DFT results

Lu-doped wurtzite AlN with Lu on 33.3% of cation sites, film orientation (0001), biaxial strain 0%, one Al32Lu16N48 SQS, switching path: uniform, via layered hexagonal by DFT-PBEsol (remark: the same calculation in r2SCAN+rVV10 missed its lab check; real films switch at far lower fields) → intrinsic E_c from the steepest slope of the path (forward) 24.7 MV/cm, E_c,int from the path's maximum slope, backward direction 24.8 MV/cm
C2SiTi3 [P6_3/mmc, No. 194], Al hopping between interstitial positions by RPBE on r2SCAN geometries (remark: not checked against measurements; a lower, disordered structure isn't counted) → in-plane migration barrier, (001) plane 0.10 eV, upper limit on the migration energy for diffusion in all three dimensions 7.52 eV, solution energy at the highest saddle point, relative to bulk Al 1.57 eV
a free-standing (101) film of 7 cation layers cut from polar orthorhombic (Pca21) HfO2, polar axis c, bare by r2SCAN+rVV10 (remark: not checked against measurements) → relative energy of the parent bulk polymorph, referenced to bulk monoclinic P21/c 44.8 meV per cation
GaAs [F-43m], recoiling As atom, bonded to 4 Ga, 144-atom cell at 0 K, kicked along [-0.08 -1 -0.75], 33° from pointing at a bonded neighbour, on a line that passes 0.6 Å from the As atom 4.0 Å ahead, one trajectory after a recoil of 24.8 eV by r2SCAN molecular dynamics → kinetic energy of the primary knock-on atom at 59.69 fs 3.86 eV, kinetic energy of the primary knock-on atom at 89.91 fs 1.44 eV, kinetic energy of the primary knock-on atom at 136.77 fs 0.90 eV, kinetic energy of the primary knock-on atom at 200.53 fs 0.82 eV, kinetic energy of the primary knock-on atom at 301.92 fs 0.17 eV, kinetic energy of the primary knock-on atom at 452.62 fs 1.04 eV
gas-phase reaction AsH2(tBu) → AsH2 + tBu by a collision-limit estimate on CCSD(T)//PBE0-D3(BJ) (remark: not checked against measurements) → log10 k_∞ (s⁻¹), upper bound, 200 °C -7.6, log10 k_∞ (s⁻¹), upper bound, 300 °C -2.9, log10 k_∞ (s⁻¹), upper bound, 400 °C 0.3
adsorbed H atom on the mixed Al–Sc termination of Al3Sc(111) in the presence of preadsorbed N (14.6 atoms nm⁻²), in-plane cell area 1.16 nm² by optB88-vdW//rev-vdW-DF2 (remark: the same calculation in rev-vdW-DF2 missed its lab check on clean surfaces; the surface itself rearranges; the layer rearranges into a lower form than its reference; may include a further rebuilding of the surface) → formation energy relative to H2(g) -0.90 eV, change in adsorption energy relative to the clean surface (positive = weaker binding) -0.47 eV
AlCl3 adsorbed on Al/Co-terminated CoAl(110) by rev-vdW-DF2 (remark: this method missed its lab check; some starts fell apart, so it may be short-lived) → energy of adsorption (negative = exothermic) -1.95 eV, ΔE_f (vs. Al(s), HCl(g), H2(g)) -4.95 eV
the C11b WSi2(110) / 7.1 F atoms per nm² / C11b WSi2(110) junction, listed from the bottom up, close-packed rows parallel by DFT-r2SCAN (remark: this method missed its lab check; an idealized interface; the parted faces rebuild; a lower structure may exist) → work of separation at the weakest cut 1.60 J/m²
model SiOCH: methylated a-SiO2, 2.8 Si-CH3 nm⁻², 1.4 OH nm⁻², reaction [C4H6O2]H* + RuO4 → [C4H6O2]ORuO2(OH)* at a full inhibitor layer of butanoic acid (bound by nPrCOOH + OH* → C4H7O2* + H2O; 0.7 per nm²), A = 1.45 nm² per cell by rev-vdW-DF2//r2SCAN+rVV10 (remark: not checked against measurements; one patch of a glass that a learned potential made; the slab may have a lower form) → ΔE_TS (vs. separated reactants) 0.66 eV, surface reaction barrier starting from the adsorbed state 0.93 eV, ΔE_rxn (separated reactants → adsorbed products) -0.74 eV
Sc-doped, O-deficient tetragonal HfO2 (P42/nmc) with Sc on 18.8% of cation sites and compensating vacancies on 4.69% of O sites, 0 GPa, Hf26Sc6O61 quasirandom supercell, single configuration by r2SCAN+rVV10 (remark: not checked against measurements; the tetragonal cell is distorted, and is tetragonal only on average; nearer to cubic than to tetragonal) → shortest axis of the pseudocubic unit cell 5.062 Å, b_pc (a_pc ≤ b_pc ≤ c_pc) 5.066 Å, longest pseudocubic lattice parameter 5.081 Å
reaction Ni(CH2CHCH2)2(g) + 2/3 Si3H8(g) → NiSi2(s) + 3 C2H2(g) + 14/3 H2(g), per Ni(CH2CHCH2)2 consumed by r2SCAN+rVV10//rev-vdW-DF2 (remark: this method missed its lab check, putting depositions too far uphill) → reaction energy from total electronic energies 5.10 eV, ΔG_rxn (200 °C, each gas at 1 bar) 0.79 eV, ΔG_rxn (300 °C, each gas at 1 bar) 0.04 eV, ΔG_rxn (400 °C, each gas at 1 bar) -0.72 eV
a-In-Ga-Zn-O (In:Ga:Zn = 3:2:1) containing an H_i defect, defect charge -1, H bridging Zn and In at 1.81 and 1.89 Å respectively, H to nearest O 2.38 Å by DFT-r2SCAN (remark: a learned potential made the glass; this method's wavenumbers just missed their lab check) → highest harmonic vibrational frequency of H 1405 cm-1, Q_B(H) -0.42 e
N on O's site in amorphous InGaZnO4 of low density (5.53 g/cm³), at an O site originally bonded to Zn at 2.07 Å, In at 2.09 Å, In at 2.15 Å, Zn at 2.17 Å by HSE06 (relaxed in HSE06) (remark: a learned potential made the glass; not checked against measurements, and a related check on crystals missed; one site in one model) → trap depth E_c − E_t (+1/0) 1.30 eV, trap depth E_c − E_t (0/−1) 0.52 eV, trap level E_t − E_v (+1/−1) 1.59 eV, trap level E_t − E_v (+1/0) 1.20 eV, trap level E_t − E_v (0/−1) 1.98 eV
a-Al2O3 (7.2 OH/nm²), reaction C2H5O* + H2 → EtOH + H* at a full inhibitor layer of ethanol (bound by EtOH + OH* → C2H5O* + H2O; 5.4 per nm²), lateral cell area 1.11 nm², under 10 Pa of gas by transition-state theory on ωB97M-V//r2SCAN+rVV10 (remark: r2SCAN+rVV10 missed its lab check on layers' densities and losses; one patch of a glass that a learned potential made; the loss may only thin the layer; the reference surface relaxed to a lower form; the slab has a lower form) → log10(net TOF / s⁻¹) at 150 °C, without competing reactions -18.1, log10(net TOF / s⁻¹) at 250 °C, without competing reactions -13.5, log10(net TOF / s⁻¹) at 350 °C, without competing reactions -10.8, log10(net TOF / s⁻¹) at 450 °C, without competing reactions -9.0
a free-standing (0001) film of 6 cation layers cut from wurtzite (P63mc) GaN, bare by r2SCAN+rVV10 (remark: this method missed its lab check) → expansion (+) or contraction (−) of the 1–2 cation layer spacing relative to bulk (numbering starts at the face the polarization points toward) 1.3 %, expansion (+) or contraction (−) of the 2–3 cation layer spacing relative to bulk (numbering starts at the face the polarization points toward) -0.5 %, expansion (+) or contraction (−) of the 3–4 cation layer spacing relative to bulk (numbering starts at the face the polarization points toward) -0.5 %, expansion (+) or contraction (−) of the 4–5 cation layer spacing relative to bulk (numbering starts at the face the polarization points toward) -0.3 %, expansion (+) or contraction (−) of the 5–6 cation layer spacing relative to bulk (numbering starts at the face the polarization points toward) 0.5 %
CdTe [F-43m, No. 216], slip by 1/2[1-10] on (111), shuffle-type slip, both in-plane axes shortened by 2% by DFT-r2SCAN (remark: not checked against measurements) → unstable stacking fault energy γ_usf with relaxation only normal to the slip plane 445 mJ/m², normalised shear displacement at the peak of the γ-line, out-of-plane relaxation only 0.5, theoretical shear strength from the maximum slope of the γ-surface slip path, with relaxation only perpendicular to the slip plane 3.34 GPa
wurtzite AlN with substitutional Ca on 18.8% of cations, charge-compensated by N vacancies on 6.25% of the N sublattice, no applied stress, one SQS realization with cell contents Al39Ca9N45, uniformly poled (one domain) by DFT (LDA) (remark: not checked against measurements) → stress-form piezoelectric constant (e33) 1.23 C m⁻², stress-form piezoelectric constant (e31) -0.48 C m⁻², stress-form piezoelectric constant (e15) -0.32 C m⁻², e31,eff of a substrate-clamped thin film -1.08 C m⁻²
Mo(N(CH3)2)4 adsorbed on Mo(110) precovered with 14.3 Si per nm², in-plane cell area 1.75 nm² by rev-vdW-DF2 (remark: this method missed its lab check on clean surfaces; includes a transfer of charge that depends on the cell, and is probably overstated) → energy of adsorption (negative = exothermic) -1.37 eV
gaseous Sc(C5H5)3, from the crystal with space group P212121, 4 formula units per primitive cell, hypothetical packing copied from the Yb analogue by r2SCAN on an unrelaxed geometry taken from a crystal → energy of the S = 1 state relative to the S = 0 state 194 kJ/mol
Nb3Be2 [P4/mbm], (100) top surface, current in that plane and perpendicular to [001], single crystal with fully diffuse surfaces by r2SCAN + a Boltzmann size-effect model (remark: not checked against measurements; its bulk resistivity comes from a calculation that missed its lab check) → square-wire resistivity at 295 K and 5 nm linewidth 72.0 micro-ohm cm, square-wire resistivity at 295 K and 10 nm linewidth 59.4 micro-ohm cm, square-wire resistivity at 295 K and 20 nm linewidth 53.4 micro-ohm cm
the gas-phase dissociative electron attachment e⁻ + SiMe(NHMe) → Si(NHMe) + CH3⁻ by r2SCAN-D4//ωB97X-D3(BJ) (remark: not checked against measurements) → thermochemical reaction threshold ΔE(0 K) 2.99 eV
isolated system of one neutral aluminum atom and one neutral iron atom, state: lowest found, ratio: interaction energy / unscreened nuclear repulsion energy by scalar-relativistic r2SCAN (remark: not checked against measurements) → Coulomb screening factor for atoms 1.6 Å apart 0.000944, Coulomb screening factor for atoms 1.8 Å apart 5.87e-05, Coulomb screening factor for atoms 2 Å apart -0.000486, Coulomb screening factor for atoms 2.2 Å apart -0.000826
an O vacancy near the interface of nitrided SiO2 on the polar faces of 4H-SiC, 3.9 Å into the amorphous SiO2 from interface 1, the Si face, (0001), of 4H-SiC against nitrided SiO2, at a site bonded to 2 Si by HISS (remark: one site in one model; the same calculation in HSE06 missed its lab check) → U_eff = E(q+1) + E(q−1) − 2E(q) at q = 0 3.39 eV
HfO4Si [I4_1/amd, No. 141], H_i, net magnetization 0 μB (q = +1), 1 μB (q = 0) by HISS (remark: one charge is never the lowest (negative U); such values missed their lab check) → vertical electron photoionization energy of the defect in charge state 0 6.32 eV, vertical PL energy, valence band hole captured by the defect at q = 0 1.89 eV, vertical absorption energy for exciting a valence band electron to the defect at charge +1 8.20 eV
vapor-phase elimination of atomic H from SiHI2 to give SiI2 by PBE0-D3(BJ)//ωB97X-D3(BJ) (remark: not checked against measurements) → bond cleavage energy at 0 K 2.16 eV
the reaction H2* + F* → HF* + H* on Si-terminated MnP-type RhSi(011) (axes b < a < c) by harmonic transition-state theory on RPBE//rev-vdW-DF2 (remark: a lower path, on which other bonds change too, may exist) → 200 °C forward rate constant per site at unit coverages, log10(k/s⁻¹) -7.4, 300 °C forward rate constant per site at unit coverages, log10(k/s⁻¹) -4.5, 400 °C forward rate constant per site at unit coverages, log10(k/s⁻¹) -2.5, common logarithm of the rate constant of the back reaction in s⁻¹ per site, at 300 °C and unit coverages 6.8
dissociation of adsorbed CN into adsorbed C and N atoms on the Al/Ni-terminated NiAl(110) surface by harmonic transition-state theory on r2SCAN+rVV10//rev-vdW-DF2 (remark: the same calculation in rev-vdW-DF2 missed its lab check on barriers) → log10 of the rate constant of the forward reaction in s⁻¹ at 200 °C -8.8, log10 of the rate constant of the forward reaction in s⁻¹ at 300 °C -5.1, log10 of the rate constant of the forward reaction in s⁻¹ at 400 °C -2.5, common logarithm of the rate constant of the back reaction in s⁻¹ per site, at 300 °C and unit coverages -3.6
the aqueous cleavage of the Si-O bond of Si(OSiH3)F2-OSiH3 (a cluster model of SiO2) by water (helped by H2PO4⁻), 3 further explicit waters, etchant at 1 mol/L, associative path by LC-ωPBE-D3(BJ)/SMD//B3LYP-D4 (remark: this method missed its lab check; the change with temperature is unreliable) → log10 of the Eyring rate constant per bond (s⁻¹) at 80 °C and 1 M etchant 4.9, log10 of the Eyring rate constant per bond (s⁻¹) at 160 °C and 1 M etchant 4.5
AlN, Ga_Al-O_N associate, charge +1, atom: N with 3 Al at 1.89 to 1.90 Å and 1 Ga at 1.90 Å, 1.9 Å from the defect by DFT-r2SCAN → net Bader charge on N in the ground state -2.18 e, N Bader charge variation ΔQ with respect to the perfect lattice 0.23 e
single Mo interstitial in H-free a-SiOC containing 9% C, total charge +1, E_F halfway between the band edges, sample mean over cells with the metal at each cell's lowest-energy site by DFT-r2SCAN (remark: not checked against measurements; the glass is a bond-switching model) → solution energy relative to bulk Mo 3.91 eV, solution energy relative to an isolated Mo atom -1.71 eV
2H-MoSe2 (P63/mmc) with Ta on 2% of the Mo sites (3.2×10²⁰ cm⁻³), bulk layered crystal, periodic array of neutral dopants, at the undoped r2SCAN+rVV10 lattice, no spin-orbit coupling by TASK on r2SCAN+rVV10 geometries (remark: not checked against measurements) → Fermi-surface band velocity as a fraction of the undoped band's, corrected for folding by the dopant superlattice 0.96, unfolded-band spectral weight at k_F 79 %, Ta character of the band at the Fermi surface 4.3 %, projected weight of the undoped band on the atom to be replaced, at the Fermi surface 1.4 %
anatase TiO2, (001) film at -3% biaxial strain, space group I41/amd, the ideal anatase cell's axes a ≤ b by DFT (LDA) (remark: the same calculation in PBEsol on the r2SCAN+rVV10 structure missed its lab check; its symmetry isn't settled) → high-frequency dielectric constant along a 6.78, electronic dielectric constant ε_∞ along b 6.78, high-frequency dielectric constant along c 6.08